Computed values

According to DFT-HSE06, a silicon dangling bond with three oxygen back bonds near the interface between SiO2 and the polar surfaces of 4H-SiC (4.6 Å into the amorphous SiO2 from interface 1, the Si face, (0001), of 4H-SiC against SiO2, total charge 0, reaction: Si• + HF → Si-F + H) (remark: one path at one site in one model; the released atom ends up bonded, not free; an end point may not be fully relaxed; more than one step, with one saddle converged; not checked against measurements) has a transition-state energy relative to the isolated neutral dangling bond and gas-phase HF of 0.84 eV.
At the r²SCAN+rVV10 level, MoCl5 adsorbed on a full inhibitor layer of acetylacetone (enol) (bound by Hacac + OH* → C5H7O2* + H2O; 2.0 per nm²), less one molecule per cell, on amorphous TiO2 with 4.1 OH per nm² (1.46 nm² cell) (remark: one patch of a glass that a learned potential made) shows a shortest distance from the molecule's Cl to the surface's Ti of 2.84 Å, a shortest distance from the molecule's Mo to the surface's O of 2.12 Å, a height of the precursor Mo atom above the topmost heavy atom of the undisturbed layer of -0.6 Å and a Bader charge of the adsorbate of -0.16 e.
At the r²SCAN on r²SCAN+rVV10 geometries level, a T-phase (P42/nmc) HfO2 (101) film with 5 layers of metal ions and vacuum on both sides (indexed on a 3.6 × 3.6 × 5.2 Å cell, with 4 HF taken up on each face per 45 Å² cell) (remark: not checked against measurements) shows an energy of the parent bulk crystal relative to the bulk monoclinic (P21/c) phase of 147.5 meV per cation.
At the scalar-relativistic LDA level, an isolated pair of neutral Te and W atoms (lowest electronic state found, relative to the separate atoms) (remark: not checked against measurements; lacks spin-orbit coupling, which matters here) shows a two-body interaction energy at 1.8 Å separation of 5.034 eV, a two-body interaction energy at 2 Å separation of -1.542 eV, a two-body interaction energy at 2.2 Å separation of -3.940 eV and a two-body interaction energy at 2.4 Å separation of -4.374 eV.
At the ωB97M-V//ωB97X-D3(BJ) level, gaseous NbS (name: niobium monosulfide) shows a Nb 5s character of the vertically ionized orbital of 63 %, a Nb 4d character of the vertically ionized orbital of 28 %, a S 3p character of the vertically ionized orbital of 5 %, a proportion of the orbital vacated on vertical ionisation lying outside the occupied shells of the free atoms of 4 % and a root-mean-square (RMS) radius of the orbital from which the electron is removed in vertical ionization of 1.9 Å.
At the DFT-r2SCAN level, C on O's site next to interstitial H in bixbyite In2O3 (Ia-3) (charge +1, C1 symmetry) shows a H-C bond distance at the defect site of 1.109 Å and a net spin magnetic moment of 0 μ_B.
At the PBEsol on r²SCAN+rVV10 geometries level, a shorted capacitor of wurtzite Al0.67Sc0.33N (0001) between Ti-ended TiN(111) electrodes (16 cation planes thick, ordered alloy with zigzag chains of the rarer cation, rock-salt TiN strained to fit the film, abrupt single-domain model) (remark: not checked against measurements; the electrode is strained by up to 5.6%) shows a normal component of the electric field within the film (negative if directed against the polarisation) of 2.6 MV/cm.
According to rev-vdW-DF2, the band of the bend of NH bonded to Al and Hf (mixed with the rock of NH2 bonded to Al; the lower in wavenumber of 2 such; one mode per cell) at the reacting site after the step N-H* + Hf(NEtMe)4 → N-Hf(NEtMe)3* + HNEtMe on (NH2 + H)/AlN(10-10) at full coverage (one NH2 atop each surface Al, one H atop each surface N) (0.9 nm² cell) (remark: the product may have lower forms) has a harmonic vibrational wavenumber ν̃ of 676 cm^-1.
According to ωB97X-D3(BJ), gaseous SnH2Ph (name: dihydrido(phenyl)tin) has a distance from the tin centre to a ligand hydrogen atom of 1.718 Å, a distance from the tin centre to a ligand carbon atom of 2.124 Å, a θ(C–Sn–H) of 109 ° and a ∠H–Sn–H of 110 °.
At the DFT-r2SCAN level, Sc-substituted wurtzite AlN (16.7% cation-site substitution) (stress-free, one quasi-random Al40Sc8N48 cell) shows a piezoelectrically stiffened longitudinal sound velocity along the c axis of 9.89 km/s.
At the DD-RSH-CAM level, B(S) in 3R-MoS2 (on the 3a site with 3 Mo neighbours at a mean 2.40 Å) shows a maximum stable charge state of 0.00 e and a lowest stable defect charge state of -1 e.
According to DFT-PBEsol, an anatase TiO2 supercell of 8 formula units with 1 Er and 1 Ta substituting for Ti (lowest arrangement found, stress-free, space group P1, the ideal anatase cell's axes a ≤ b) (remark: the same calculation in r2SCAN+rVV10 missed its lab check; the cell is polar, so this may be a frozen ferroelectric's response) has a soft-mode frequency along the a axis of 125 cm^-1, a soft phonon frequency for polarization along b of 118 cm^-1, a soft phonon frequency for polarization along c of 265 cm^-1, a soft-mode share of the a-axis lattice permittivity of 0.22, a fractional soft-mode contribution to ε_ion along b of 0.23 and a relative weight of the soft mode in the phonon part of the permittivity (E ∥ c) of 0.20.
At the transition-state theory on optB88-vdW//r²SCAN+rVV10 level, the reaction [C4H9O3P]H* + RuCp2 → [C4H9O3P]Ru(C5H5)* + CpH (RuCp2 = bis(cyclopentadienyl)ruthenium) at a full inhibitor layer of butylphosphonic acid (bound by BuPO3H2 + OH* → PC4H10O3* + H2O; 3.4 per nm²), less one molecule per cell, on amorphous SiO2 with 4.1 OH per nm² (1.45 nm² cell, gas at 10 Pa) (remark: not checked against measurements; one patch of a glass that a learned potential made; the slab has a lower form; with estimated vibrations) shows a lg(r_net / s⁻¹) per site, competing pathways excluded, T = 150 °C of -11.8, a lg(r_net / s⁻¹) per site, competing pathways excluded, T = 250 °C of -8.6 and a lg(r_net / s⁻¹) per site, competing pathways excluded, T = 350 °C of -7.1.
According to optB88-vdW//rev-vdW-DF2, the reaction MoCpN* → Mo(Cp)* + N* on Mo(110) (remark: this method puts whole depositions too far uphill) has a ΔE_rxn (species adsorbed separately) of 0.39 eV.
At the r²SCAN+rVV10 level, a shorted capacitor of polar (Pca21) Hf0.5Zr0.5O2 (111) between Ru(0001) electrodes (6 cation planes thick, ordered alloy, hcp Ru strained to fit the film, abrupt single-domain model, polarization counted from cubic fluorite, with 1/4 O added for each outermost cation at its top interface, polarized away from the top interface) (remark: not checked against measurements) shows a Δ(E_CBM − E_F) at the top interface relative to the stoichiometric termination of 0.08 eV.
At the HSE06 on r²SCAN geometries level, an O atom (bonded to 3 Ga; 3.06 Å from the defect) at interstitial H (charge -1; as a hydroxyl; nearest metals Ga at 2.4 Å, Ga at 2.4 Å, Ga at 2.8 Å, Ga at 3.2 Å and Ga at 3.4 Å) in amorphous Ga2O3 (remark: such values missed their lab check; a learned potential made the glass; metals trap two of the electrons, and in HSE06 such forms are almost never as stable as charge +1; includes a lasting rearrangement of the glass) shows a ¹⁷O NMR quadrupolar coupling parameter C_Q of 6.42 MHz.